## near-interface Hf_Al in an a-HfO2/a-Al2O3 stack, interface 1, depth 5.1 Å into a-Al2O3, 5 oxygen neighbors
TASK results
remark: one site in one model; shallow levels aren't counted
q for E_VBM ≤ E_F ≤ E_CBM in a-HfO2: 1 e